Compound	System	Method	Remark	Result
bare Mo(110)	reaction InCp → C5H4In* + H* (by C-H scission; InCp = (cyclopentadienyl)indium) at a full inhibitor layer of (dimethylamino)trimethylsilane (bound by SiMe3(NMe2) → SiC5H14N* + ½ H2; 2.0 per nm²), 1.54 nm² cell	optB88-vdW//r2SCAN+rVV10	not checked against measurements; a higher saddle may lie on the way; the inhibitors move aside, over an unknown barrier; the top may be a constrained point on the way into the layer	energy of the transition state with respect to the separated reactants 0.00 eV; shift of the transition-state energy by the inhibitor, inhibited less uninhibited surface, each at its best site 1.82 eV
W(110)-(2×1)-O (0.5 ML, threefold hollow sites)	reaction Ru(tmm)(CO)3 → Ru(tmm)(CO)2* + CO* (Ru(tmm)(CO)3 = tricarbonyl(trimethylenemethane)ruthenium), supercell area of 1.13 nm²	r2SCAN+rVV10	this method missed its lab check on barriers; a lower path may exist; the saddle may be that of another motion	energy of the transition state with respect to the separated reactants -0.91 eV
amorphous SiO2 with 4.1 OH per 100 Å² of surface	reaction Co(CO)3(NO) → Co(CO)2(NO)* + CO at a full inhibitor layer of (dimethylamino)trimethylsilane (bound by SiMe3(NMe2) + H* → SiC3H9* + C2H7N; 2.8 per nm²), less one molecule per cell,, supercell area of 1.45 nm²	HSE06-D3(BJ)//r2SCAN+rVV10	not checked against measurements; from a constrained structure, not a true saddle; its electronic state is in doubt; one patch of a glass that a learned potential made; the slab has a lower form	energy of the transition state with respect to the separated reactants 0.79 eV; reaction barrier from the adsorbed state 1.34 eV; shift of the transition-state energy by the inhibitor, inhibited less uninhibited surface, each at its best site 0.17 eV
bare Cu(100) slab	reaction HfCl4 → HfCl3* + Cl* at a full inhibitor layer of butanethiol (bound by BuSH → C4H9S* + ½ H2; 5.9 per nm²), supercell area of 1.01 nm²	r2SCAN+rVV10	not checked against measurements; an inhibitor lifts off the surface, over an unknown barrier; includes a rearrangement of the surface; the inhibitors move aside, over an unknown barrier	energy of the transition state with respect to the separated reactants 1.37 eV; reaction barrier from the adsorbed state 1.72 eV; shift of the transition-state energy by the inhibitor, inhibited less uninhibited surface, each at its best site 2.73 eV
amorphous HfO2 with 6.7 OH per 100 Å² of surface	reaction O-H* + Hf(NMe2)4 → O-Hf(NMe2)3* + HNMe2 (Hf(NMe2)4 = tetrakis(dimethylamido)hafnium) at a full inhibitor layer of benzoic acid (bound by PhCOOH + OH* → C7H5O2* + H2O; 5.0 per nm²), less one molecule per cell,, supercell area of 1.19 nm²	rev-vdW-DF2//r2SCAN+rVV10	not checked against measurements; a higher saddle may lie on the way; a surface atom is drawn up, over an unknown barrier; an unconfirmed saddle; one patch of a glass that a learned potential made; the inhibitors move aside, over an unknown barrier	energy of the transition state with respect to the separated reactants 2.23 eV; reaction barrier from the adsorbed state 2.88 eV; shift of the transition-state energy by the inhibitor, inhibited less uninhibited surface, each at its best site 3.90 eV
bare Ru(0001) slab	reaction MoO2(acac)2 → C10H13MoO6* + H* (by C-H scission; MoO2(acac)2 = bis(acetylacetonato)dioxomolybdenum), supercell area of 1.57 nm²	rev-vdW-DF2//r2SCAN+rVV10	r2SCAN+rVV10 missed its lab check on barriers; a structure isn't fully relaxed	energy of the transition state with respect to the separated reactants -3.07 eV
bare TiN(100) surface	reaction Si2Cl6 → SiCl3* + SiCl3* at a full inhibitor layer of butanethiol (bound by BuSH → C4H9S* + ½ H2; 5.6 per nm²), supercell area of 1.78 nm²	r2SCAN+rVV10	not checked against measurements; from a constrained structure, not a true saddle; the inhibitors move aside, over an unknown barrier; the reference layer relaxed to a lower form	energy of the transition state with respect to the separated reactants 5.87 eV; reaction barrier from the adsorbed state 6.24 eV; shift of the transition-state energy by the inhibitor, inhibited less uninhibited surface, each at its best site 8.36 eV
Cu2O(100) with 5.6 bridging OH per nm² (a model of copper's native oxide)	reaction O-[C6H11]* + HfCl4 → O-HfCl3* + [C6H11]Cl at a full inhibitor layer of 3-hexyne (bound by hexyne + H* → C6H11*; 2.8 per nm²), 1.43 nm² cell	rev-vdW-DF2//r2SCAN+rVV10	not checked against measurements; a higher saddle may lie on the way; an unconfirmed saddle	energy of the transition state with respect to the separated reactants 2.12 eV; reaction barrier from the adsorbed state 2.95 eV
hydroxylated monoclinic ZrO2(-111) facet bearing 4.5 bridging OH groups per square nanometer	reaction O-H* + Zr(NMe2)4 → O-Zr(NMe2)3* + HNMe2 (Zr(NMe2)4 = tetrakis(dimethylamido)zirconium) at a full inhibitor layer of aniline (bound by aniline + OH* → C6H6N* + H2O; 2.3 per nm²), less one molecule per cell,, supercell area of 1.33 nm²	r2SCAN+rVV10	not checked against measurements; other bonds change too	energy of the transition state with respect to the separated reactants -2.12 eV; reaction barrier from the adsorbed state 0.02 eV; shift of the transition-state energy by the inhibitor, inhibited less uninhibited surface, each at its best site 0.46 eV; ΔE_rxn (separated reactants → adsorbed products) -2.27 eV; reaction energy between isolated reactants and isolated products -2.34 eV
NH2- and H-passivated Si(100)-(2×1) with one of each on every dimer and the NH2 groups lined up on a single side of the row	reaction N-H* + RuO4 → N-RuO3(OH)*, supercell area of 1.18 nm²	optB88-vdW//r2SCAN+rVV10	r2SCAN+rVV10 missed its lab check on barriers	energy of the transition state with respect to the separated reactants 0.27 eV
amorphous Si3N4 surface with 4.3 NH2 nm⁻² and 4.3 NH nm⁻²	reaction N-[C6H12BO2]* + HfCl4 → N-HfCl3* + [C6H12BO2]Cl at a full inhibitor layer of pinacolborane (bound by HBpin + H* → BC6H12O2* + H2; 1.7 per nm²), less one molecule per cell,, supercell area of 1.16 nm²	ωB97M-V//r2SCAN+rVV10	not checked against measurements; its edge-sharing tetrahedra may be unusually reactive; one patch of a glass that a learned potential made; the slab has a lower form	energy of the transition state with respect to the separated reactants 0.04 eV; reaction barrier from the adsorbed state 2.25 eV; ΔE_rxn (separated reactants → adsorbed products) -0.68 eV; reaction energy between isolated reactants and isolated products 0.13 eV
amorphous MoO3 with 4.1 OH per nm² (a model of molybdenum's native oxide)	reaction Ru(EtCp)2 → C14H17Ru* + H* (by C-H scission; Ru(EtCp)2 = bis(ethylcyclopentadienyl)ruthenium) at a full inhibitor layer of pyridine (bound by pyridine → C5H4N* + H*; 2.0 per nm²), 1.46 nm² cell	r2SCAN+rVV10	not checked against measurements; a higher saddle may lie on the way; a structure isn't fully relaxed; from a constrained structure, not a true saddle; its electronic state is in doubt; one patch of a glass that a learned potential made	energy of the transition state with respect to the separated reactants 2.76 eV; reaction barrier from the adsorbed state 3.73 eV; shift of the transition-state energy by the inhibitor, inhibited less uninhibited surface, each at its best site 2.70 eV